DFT results

(001)-oriented ordered GaSb$_{0.75}$As$_{0.25}$ surface (I$\bar{4}$2m), top layer a half layer of Sb, then 2 Ga, from the bulk band edges by HSE06 -> electron affinity 4.08 eV
C7H12Li2O11S (P-1), (1-10) surface, ending in O over H, from the bulk band edges by HSE06 -> ionization potential 6.46 eV